Simulation summary

Formula & Symmetry & System & Method & Remark & Result \\
\hline
B-diniobium pentoxide & - & B$_\text{i}$ & r²SCAN with HSE06 band edges & a lower state may be missing; a further charge may be stable & upper limit of the stable charge-state range 3 e; lower limit of the stable charge states 1 e \\
alpha-germanium(II) telluride & R3m & C$_\text{Te}$ & HSE06 & a further charge may be stable; this method missed its lab check & upper limit of the stable charge-state range 0.00 e; lower limit of the stable charge states -2 e \\
3R-MoS2 & R3m & P on Mo's site & r²SCAN+rVV10 with HSE06 band edges & this method missed its lab check & upper limit of the stable charge-state range 0.00 e; lower limit of the stable charge states -1 e \\
4H-SiC & P63mc & W on Si's site, on the 2a site with 4 C neighbours at a mean 1.88 Å & DD-RSH-CAM & - & upper limit of the stable charge-state range 2 e \\
zincblende Ge$_{0.5}$Si$_{0.5}$ & - & Na$_\text{Si}$ & r²SCAN with HSE06 band edges & a further charge may be stable & upper limit of the stable charge-state range 0.00 e; lower limit of the stable charge states -2 e \\
hexagonal La2O3 & P-3m1 & interstitial Au & r²SCAN with HSE06 band edges & a further charge may be stable; a lower state may be missing & upper limit of the stable charge-state range 3 e; lower limit of the stable charge states -1 e \\
elemental silicon (Si) & - & In$_\text{Si}$ & r²SCAN with HSE06 band edges & a further charge may be stable; this method missed its lab check & upper limit of the stable charge-state range 0.00 e; lower limit of the stable charge states -1 e \\
Cu2O & Pn-3m & Si on O's site & r²SCAN with HSE06 band edges & a charge may not be stable & upper limit of the stable charge-state range 2 e; lower limit of the stable charge states -2 e \\
ordered Hf$_{0.5}$Zr$_{0.5}$O$_{2}$ & P$\bar{1}$ & As$_\text{i}$, an ordered alloy & HSE06 & a lower state may be missing; this method missed its lab check & upper limit of the stable charge-state range 5 e; lower limit of the stable charge states -3 e \\
bixbyite yttrium sesquioxide & - & As$_\text{Y}$, on the 8a site with 6 O neighbours at a mean 2.28 Å & DD-RSH-CAM & - & upper limit of the stable charge-state range 2 e; lower limit of the stable charge states -2 e \\
tellurobismuthite (dibismuth tritelluride) & - & Al$_\text{i}$ & r²SCAN+rVV10 with HSE06 band edges & a lower state may be missing; this method missed its lab check & upper limit of the stable charge-state range 3 e; lower limit of the stable charge states 0.00 e \\
zincblende boron nitride & - & Fe$_\text{i}$ & HSE06 & a lower state may be missing; this method missed its lab check & upper limit of the stable charge-state range 2 e; lower limit of the stable charge states -1 e \\
zinc-blende InSb & F-43m & Ta on In's site & HSE06 & this method missed its lab check & upper limit of the stable charge-state range 1 e; lower limit of the stable charge states 0.00 e \\
disilicon dinitride oxide (Si$_{2}$ON$_{2}$) & Cmc2$_{1}$ & P$_\text{Si}$ & r²SCAN with HSE06 band edges & this method missed its lab check & upper limit of the stable charge-state range 1 e; lower limit of the stable charge states -1 e \\
baddeleyite (zirconium(IV) oxide) & - & N$_\text{i}$ & HSE06 & a lower state may be missing; a further charge may be stable; this method missed its lab check & upper limit of the stable charge-state range 3 e \\
ordered In$_{0.125}$Al$_{0.875}$N & Cm & Sn$_\text{In}$, an ordered alloy & DD-RSH-CAM & a lower state may be missing; a further charge may be stable; this method missed its lab check & upper limit of the stable charge-state range 1 e; lower limit of the stable charge states -1 e \\
tetragonal lead(II) titanate & P4mm & Cl$_\text{i}$ & HSE06 & a lower state may be missing; the guest may have taken a host atom's site; this method missed its lab check & upper limit of the stable charge-state range 1 e; lower limit of the stable charge states -1 e \\
rutile germanium(IV) oxide & P4$_{2}$/mnm & B$_\text{i}$ & r²SCAN with HSE06 band edges & a lower state may be missing & upper limit of the stable charge-state range 3 e; lower limit of the stable charge states 0.00 e \\
α-diarsenic triselenide & - & Mo$_\text{i}$ & r²SCAN+rVV10 with HSE06 band edges & a lower state may be missing & upper limit of the stable charge-state range 3 e; lower limit of the stable charge states -2 e \\
gallium monophosphide (GaP) & - & Ta$_\text{Ga}$ & DD-RSH-CAM & - & upper limit of the stable charge-state range 2 e; lower limit of the stable charge states -1 e \\
sellaite (magnesium difluoride) & - & As$_\text{Mg}$ & r²SCAN with HSE06 band edges & a further charge may be stable & upper limit of the stable charge-state range 1 e; lower limit of the stable charge states -3 e \\
2H-tungsten(IV) sulfide & - & C$_\text{W}$ & HSE06 & - & upper limit of the stable charge-state range 0.00 e; lower limit of the stable charge states -2 e \\
gallium monoarsenide (GaAs) & - & K$_\text{Ga}$ & DD-RSH-CAM & a further charge may be stable & upper limit of the stable charge-state range 0.00 e; lower limit of the stable charge states -2 e \\
indium monophosphide (InP) & - & Na$_\text{i}$ & DD-RSH-CAM & a lower state may be missing; this method missed its lab check & upper limit of the stable charge-state range 1 e; lower limit of the stable charge states 0.00 e \\
anatase (titanium(IV) oxide) & - & Se$_\text{O}$ & DD-RSH-CAM & a further charge may be stable & upper limit of the stable charge-state range 6 e; lower limit of the stable charge states 0.00 e \\
gallium(III) antimonide (GaSb) & - & Na$_\text{i}$ & DD-RSH-CAM & a lower state may be missing; this method missed its lab check & upper limit of the stable charge-state range 1 e; lower limit of the stable charge states 0.00 e \\
alpha-Ga2O3 & R-3c & Zn on Ga's site & DD-RSH-CAM & a further charge may be stable; this method missed its lab check & upper limit of the stable charge-state range 1 e; lower limit of the stable charge states -1 e \\
ordered PbZr$_{0.5}$Ti$_{0.5}$O$_{3}$ & R3m & C$_\text{i}$ & r²SCAN with HSE06 band edges & a lower state may be missing; a further charge may be stable & upper limit of the stable charge-state range 4 e; lower limit of the stable charge states -2 e \\
ceria (ceric oxide) & Fm$\bar{3}$m & P$_\text{O}$ & r²SCAN with HSE06 band edges & a charge may not be stable; a further charge may be stable; this method missed its lab check & upper limit of the stable charge-state range 7 e \\
ordered Ga$_{0.125}$Al$_{0.875}$N & Cm & Zn$_\text{Al}$, an ordered alloy, on the 2a site with 4 N neighbours at a mean 1.90 Å & HSE06 & a further charge may be stable; not checked against measurements & upper limit of the stable charge-state range 0.00 e; lower limit of the stable charge states -1 e \\
gamma-indium(II) selenide & R3m & Al$_\text{i}$ & HSE06 & a lower state may be missing; a further charge may be stable; a charge may not be stable; the guest may have taken a host atom's site; this method missed its lab check & upper limit of the stable charge-state range 1 e \\
ordered Ge$_{0.25}$Si$_{0.75}$ & P$\bar{4}$m2 & O$_\text{Ge}$, an ordered alloy & HSE06 & this method missed its lab check & upper limit of the stable charge-state range 0.00 e; lower limit of the stable charge states -1 e \\